DFT results

| Compound | Symmetry | Theory | Result |
|---|---|---|---|
| sodium magnesium niobium oxide Na₃Mg₂NbO₆ | C2/m, #12 | DFT-r2SCAN | calculated band-gap energy 4.23 eV |
| Co₂Te₃O₁₂ | Cmm2, #35 | DFT-r2SCAN | bulk modulus B 152 GPa |